DFT results

Formula	Case	Functional	Remark	Result
La-for-Hf substitution at the (010)-plane 180° ferroelectric domain wall in o-phase (Pca2_1) HfO2	tetragonal pattern kept, polar layers in register, +1% biaxial strain across the polar axis, charge -1, defect at (0, 0, 0) of the non-polar parent cell, one defect per 53 Å² of wall, wall moving with O staying in its cation tetrahedron	LDA on r2SCAN+rVV10 geometries	not checked against measurements; uncorrected for its images' field, which can attract the wall; may be far too low, as this method favours a form midway through the step	domain-wall step barrier through the defect, easier direction 0.078 eV; Ea for the wall step through the defect, harder direction 0.402 eV
Zr-for-Hf substitution at the (010)-plane 180° ferroelectric domain wall in o-phase (Pca2_1) Hf0.5Zr0.5O2	tetragonal pattern conserved, polar layers in registry, cation order in alternating planes along c, ε_biax = -1% perpendicular to the polar axis, q = 0, defect at (0, 0, 0) in fractional coordinates of the non-polar parent cell, 53 Å² of wall per defect, O remains in its cation tetrahedron during motion	PBEsol on r2SCAN+rVV10 geometries	not checked against measurements	domain-wall step barrier through the defect, easier direction 0.053 eV; Ea for the wall step through the defect, harder direction 0.083 eV; overall energy barrier for the domain wall to pass the defect, easier direction 0.104 eV; overall energy barrier for the domain wall to pass the defect, harder direction 0.109 eV; Eb of the pristine domain wall (same wall area) 0.080 eV